crystal, symmetry, theory, result
FeNi2Pd8 intermetallic, C2/m, r2SCAN, mean Bader charge (Fe) 0.86 e; mean Bader charge (Ni) 0.35 e; mean Bader charge (Pd) -0.20 e
FeNi2Pt intermetallic, P4/mmm, r2SCAN, field gradient's asymmetry (Ni) 0.05